compound, space group, system, functional, remark, result
hydroxylated (101) face of α-cristobalite SiO2 with 4.9 OH nm⁻² present as single silanols, -, "band of the Hf-O stretch of O bonded to C and Hf (mixed with the Hf-C stretch of CH3 bonded to Hf; one mode per cell) at the reacting site after the step O-H* + Hf(MeCp)2Me(OMe) → O-Hf(MeCp)Me(OMe)* + MeCpH, supercell cross-section 1.6 nm²", rev-vdW-DF2, such values missed their lab check in r2SCAN+rVV10; the product may have lower forms, harmonic wavenumber 457 cm-1
polar orthorhombic hafnia, "Pca2_1, orthorhombic", "Ti–H complex (Ti_Hf–H_i), charge -3, C1 symmetry, local vibrational mode: the 2nd highest of 3", RPBE at r²SCAN's lattice, -, harmonic wavenumber 1378 cm-1
"Si(100)-(2×1), with one H on each dimer atom", -, "band of the bend of SiH bonded to three Si (mixed with the symmetric Si-C stretch of CH3 bonded to Si; 2 modes per cell) at the reacting site after the step Si-H* + SiMe3Cl → Si-SiMe3* + HCl, 1.2 nm² cell", rev-vdW-DF2, the product may have lower forms, harmonic wavenumber (intensity-weighted mean) 583 cm-1
zinc-blende silicon carbide, -, "C–H complex (C_Si–H_i), 3C polytype, charge +1, C3v symmetry, local vibrational mode: the 3rd highest of 4, mostly of atoms other than the defect's H and C, in a phonon gap", HSE06 at r²SCAN's lattice, "its lab check passed, but had no case like this", "harmonic wavenumber (90-site cell, one k-point) 675 cm-1"
amorphous InGaZnO4 with 6.9 OH/nm², -, "band of the symmetric Si-Cl stretch of Cl bonded to Si (mixed with the skeletal bend at Si bonded to two Cl, O and Si; the 3rd highest in wavenumber of 3 such; one mode per cell) at the reacting site before the step O-H* + O-Si(SiCl3)Cl2* → (O)2Si(SiCl3)Cl* + HCl (earlier: Si2Cl6 binds at O-H and loses Cl as HCl; SiCl3 = trichlorosilyl), supercell cross-section 1.2 nm²", PBEsol, "such values missed their lab check in r2SCAN+rVV10; one small patch, and a learned potential made the glass", harmonic wavenumber 343 cm-1
β-Si3N4(0001) with 6.0 NH2 and 6.0 NH per nm², -, "band of the free N-H stretch of hydrogen-bonded NH2 bonded to Hf and Si (one mode per cell) at the reacting site after the step N-H* + HfBr4 → N-HfBr3* + HBr, 1.5 nm² cell", r²SCAN+rVV10, such values missed their lab check in r2SCAN+rVV10; the product may have lower forms, harmonic wavenumber 3434 cm-1; harmonic wavenumber with D in place of H 2513 cm-1
zinc-blende InP, F-43m, "N on P's site next to a vacancy of P, charge -1, C1 symmetry, local vibrational mode: the 3rd highest of 3", r2SCAN, -, "harmonic wavenumber 395 cm-1; harmonic wavenumber (64-site cell, one k-point) 397 cm-1; harmonic wavenumber (¹⁵N in place of ¹⁴N at the defect's N) 383 cm-1"
bare Ir(111), -, "band of the rock of CH3 bonded to N (the highest in wavenumber of 3 such; one mode per cell) at the reacting site after the step SiMe3* → SiMe2* + Me* (earlier: SiMe3(NMe2) dissociates at its bond to NMe2), 1.0 nm² cell", PBEsol, such values missed their lab check in r2SCAN+rVV10; the product may have lower forms, harmonic wavenumber 1142 cm-1
alpha-gallium nitride, -, "O interstitial defect (O_i), charge -2, C3v symmetry, local vibrational mode: the 3rd highest of 3 found about its light atoms, degenerate, in a phonon gap", PBEsol at r²SCAN's lattice, "its lab check passed, but had no case like this", harmonic wavenumber 409 cm-1